| Formula | System | Theory | Remark | Infrared band strength per cell, summed over the two in-plane axes [km/mol] |
|---|---|---|---|---|
| otherwise clean Si(001)-2×1 | band of the antisymmetric Ge-Si stretch of SiH bonded to two Ge and Si (mixed with the motion of the slab's own bonds; one mode per cell) at the reacting site after the step SiH2* → SiH* + H* (bridging neighbouring atoms of two dimers in one row (Ge and Ge)), 2.4 nm² cell | GGA-PBEsol | not checked against measurements; the product may have lower forms; rough, from few k-points | 56 |